Crystal, Symmetry, Case, Functional, Remark, Result
GaIn2PSb2, Cm, -, r²SCAN, -, mass per unit volume 5.363 g cm⁻³; average nearest-neighbor distance 2.538 angstrom; average distance from Ga to its 4 nearest neighbors 2.588 angstrom
K2Bi2O5, P1, -, GGA-PBEsol, doubtful, mass per unit volume 5.400 g cm⁻³; average nearest-neighbor distance 2.190 angstrom; a 5.845 angstrom; lattice constant b 6.090 angstrom
Ti4InSnC2, P-6m2, -, r²SCAN, -, mass per unit volume 6.237 g cm⁻³; average nearest-neighbor distance 2.343 angstrom; a 3.149 angstrom; c-axis lattice parameter 13.93 angstrom; mean Sn-site bond distance (CN = 12) 3.053 angstrom
ordered Ba1.5Sr1.5Zn, Immm, -, r²SCAN, -, mass per unit volume 3.690 g cm⁻³; average nearest-neighbor distance 3.592 angstrom; a 5.779 angstrom; lattice constant b 5.795 angstrom; c-axis lattice parameter 21.65 angstrom; average distance from Sr to its 12 nearest neighbors 4.116 angstrom
In3ScBN5, R3m, -, HSE, -, mass per unit volume 5.786 g cm⁻³; average nearest-neighbor distance 1.960 angstrom; a 3.387 angstrom; c-axis lattice parameter 40.76 angstrom; mean B-site bond distance (CN = 4) 1.883 angstrom
AgCuBi, C2/m, -, r²SCAN, -, mass per unit volume 9.680 g cm⁻³; average nearest-neighbor distance 2.656 angstrom; a 7.618 angstrom; lattice constant b 4.411 angstrom; c-axis lattice parameter 8.161 angstrom; angle β between the conventional lattice vectors a and c 107.9 °
K-Ca-Cd-Bi compound K2CaCdBi2, P-4m2, -, r²SCAN, -, mass per unit volume 4.920 g cm⁻³; average nearest-neighbor distance 3.322 angstrom; a 5.060 angstrom; c-axis lattice parameter 8.550 angstrom; mean Bi-site bond distance (CN = 4) 3.133 angstrom
KSrRhH6, F-43m, +2% biaxial strain in the (110) plane, r²SCAN, -, mass per unit volume 3.298 g cm⁻³; average nearest-neighbor distance 1.897 angstrom; shortest K nearest-neighbour distance 2.720 angstrom; largest K–ligand distance in the first coordination shell 2.802 angstrom; lattice strain Δd/d0 of the (110) planes -1.300 %